Compound & Symmetry & Functional & Result \\
\hline
Zr2TiNiPd3As4 & Pm & r²SCAN & d$_{NN}$(Ni–As) 2.40 angstrom; d$_{NN}$(Pd–As) 2.47 angstrom; d$_{NN}$(Ti–As) 2.54 angstrom; d$_{NN}$(Zr–As) 2.73 angstrom \\
Sc$_2$Mg$_2$PtCuZn$_2$ & P$\bar{4}$m2 & r²SCAN & d$_{NN}$(Mg–Cu) 2.79 angstrom; d$_{NN}$(Mg–Zn) 2.79 angstrom; d$_{NN}$(Sc–Pt) 2.79 angstrom; d$_{NN}$(Sc–Zn) 2.79 angstrom \\
intermetallic Ni$_6$ZnAl$_3$ & P2$_1$/m & r²SCAN & d$_{NN}$(Ni–Al) 2.40 angstrom; d$_{NN}$(Ni–Zn) 2.40 angstrom; nearest-neighbour Ni–Ni distance 2.46 angstrom \\
Ca5Au2Sb5 & C2/m & r2SCAN+rVV10 & d$_{NN}$(Au–Sb) 2.71 angstrom; nearest-neighbour Sb–Sb distance 3.03 angstrom; d$_{NN}$(Ca–Au) 3.18 angstrom; d$_{NN}$(Ca–Sb) 3.18 angstrom \\
HfZr2NiPd3As4 & Pm & r²SCAN & d$_{NN}$(Ni–As) 2.45 angstrom; d$_{NN}$(Pd–As) 2.48 angstrom; d$_{NN}$(Zr–As) 2.61 angstrom; d$_{NN}$(Hf–As) 2.75 angstrom \\
calcium rhodium iridium phosphide (CaRhIrP$_2$) & P3$_2$21 & r²SCAN & d$_{NN}$(Ir–P) 2.24 angstrom; d$_{NN}$(Rh–P) 2.33 angstrom; d$_{NN}$(Ca–P) 3.00 angstrom \\
Tl2CrO4 & Pnma & r²SCAN & d$_{NN}$(Cr–O) 1.64 angstrom; d$_{NN}$(Tl–O) 2.63 angstrom \\
intermetallic V$_2$FePt$_2$ & C2/m & r²SCAN & d$_{NN}$(V–Pt) 2.63 angstrom; d$_{NN}$(V–Fe) 2.66 angstrom \\
manganese uranium chloride (MnUCl$_6$) & P$\bar{3}$1c & r2SCAN+U+rVV10 & d$_{NN}$(Mn–Cl) 2.55 angstrom; d$_{NN}$(U–Cl) 2.63 angstrom \\
V5Ge2As & I4/mcm & r²SCAN & d$_{NN}$(V–Ge) 2.42 angstrom; d$_{NN}$(V–As) 2.58 angstrom \\
Sc4TiRh5 & P4/mmm & r²SCAN & d$_{NN}$(Ti–Rh) 2.68 angstrom; d$_{NN}$(Sc–Rh) 2.76 angstrom \\
PtCOI$_2$ & C2/c & r2SCAN+rVV10 & d$_{NN}$(C–O) 1.14 angstrom; d$_{NN}$(Pt–C) 1.85 angstrom; d$_{NN}$(Pt–I) 2.63 angstrom \\
Hf4WZn3 & P4/mmm & r²SCAN & d$_{NN}$(Hf–W) 2.84 angstrom; d$_{NN}$(Hf–Zn) 2.85 angstrom \\
sodium calcium mercury antimonide (NaCaHgSb) & F$\bar{4}$3m & r2SCAN+rVV10 & d$_{NN}$(Ca–Hg) 3.25 angstrom; d$_{NN}$(Ca–Sb) 3.25 angstrom; d$_{NN}$(Na–Hg) 3.25 angstrom \\
FeAlSi2 & Cmcm & r²SCAN & d$_{NN}$(Fe–Al) 2.35 angstrom; d$_{NN}$(Fe–Si) 2.35 angstrom \\
niobium copper silicide (Nb$_3$Cu$_4$Si$_4$) & Immm & r²SCAN & d$_{NN}$(Cu–Si) 2.29 angstrom; d$_{NN}$(Nb–Si) 2.68 angstrom \\